DFT results

## O vacancy near the amorphous Al2O3/amorphous SiO2 interface, site in the amorphous SiO2 film, 1.7 Å off interface 1, CN = 2 (Si)
TASK results
remark: one site in one model; not converged with the cell's size; the same calculation in HSE06 missed its lab check
Fermi level above the amorphous Al2O3 VBM at which charge states +2 and 0 have equal formation energy: 2.07 eV